First-principles data

When ordered Sn₀.₆Ge₀.₄ (Imm2, No. 44) (P = 2 GPa) is calculated with BEEF-vdW, the N(E) within ~0.2 eV of EF is 0.108 states/eV per atom.

We ran PBEsol on ordered Ca₀.₂₅Ba₀.₇₅ (Fm3̄m, No. 225) and found that its N(E) within ~0.2 eV of EF is 1.627 states/eV per atom, its average vF is 2.134 10⁵ m/s, its Voigt–Reuss–Hill shear modulus is 5.78 GPa, its VRH Young's modulus is 14.64 GPa, its second-order elastic constant C11 is 12.96 GPa and its second-order elastic constant C12 is 9.18 GPa.

When HfPtAuCu (I4̄m2, No. 119) is calculated with MVS, the N(E) within ~0.2 eV of EF is 0.455 states/eV per atom and the average vF is 2.522 10⁵ m/s.

When PbTe₂ (I4/mcm, No. 140) (+4.5% [110]/[001] shear strain) is calculated with r2SCAN, the N(E) within ~0.2 eV of EF is 0.058 states/eV per atom, the strain energy Es is 4.196 meV/atom and the stress in shear is 0.894 GPa.

We ran HISS on ScPd2Si2 (I4/mmm) and found that its N(E) within ~0.2 eV of EF is 0.393 states/eV per atom.

We ran LDA on Zn₃Sn (R3̄m, No. 166) and found that its N(E) within ~0.2 eV of EF is 0.319 states/eV per atom and its average vF is 10.88 10⁵ m/s.

We ran r2SCAN on HfNbTi₂C₄ (Pmm2, No. 25) and found that its N(E) within ~0.2 eV of EF is 0.225 states/eV per atom.

We ran SCAN+rVV10 on Sc₂NiAs (Amm2, No. 38) (-1% equibiaxial strain in (001)) and found that its N(E) within ~0.2 eV of EF is 0.517 states/eV per atom, its average vF is 3.150 10⁵ m/s, its strain energy Es is 3.555 meV/atom and its mean in-plane stress (negative in compression) is -2.332 GPa.

When V₂CIn (P6₃/mmc, No. 194) is calculated with LDA, the N(E) within ~0.2 eV of EF is 0.650 states/eV per atom.

When Sc₂Cu₃In₂ (R3̄m, No. 166) is calculated with HSE06, the N(E) within ~0.2 eV of EF is 0.491 states/eV per atom.

When Cs₂RbWCl₆ (Fm3̄m, No. 225) is calculated with PBEsol, the N(E) within ~0.2 eV of EF is 1.335 states/eV per atom.

We ran rev-vdW-DF2 on Ni₅SbTe₂ (I4/mmm, No. 139) and found that its N(E) within ~0.2 eV of EF is 0.708 states/eV per atom.

When Ta₂Se₃ (P2₁/m, No. 11) (+2.4% equibiaxial strain in (100)) is calculated with r²SCAN+SOC, the N(E) within ~0.2 eV of EF is 0.383 states/eV per atom.

We ran r²SCAN+SOC on HfFe₅ (F4̄3m, No. 216) (P = 2.5 GPa) and found that its N(E) within ~0.2 eV of EF is 0.377 states/eV per atom, its largest local spin magnetic moment μ_spin is 3.040 μB and its highest atom-resolved orbital moment mL in absolute value is 0.044 μB.

We ran r2SCAN on MoCuAl (I4mm, No. 107) and found that its N(E) within ~0.2 eV of EF is 0.460 states/eV per atom, its average vF is 4.965 10⁵ m/s, its ħω_p (directional average) is 5.050 eV, its unscreened plasma energy in the basal plane is 5.476 eV, its c-axis unscreened plasma energy is 4.066 eV and its mean ρ0 × λ over crystal directions is 11.31 10⁻¹⁶ Ω m².

We ran HISS on Sc3ZnC (P63/m) (on the lattice of Sc3ZnO) and found that its N(E) within ~0.2 eV of EF is 0.485 states/eV per atom.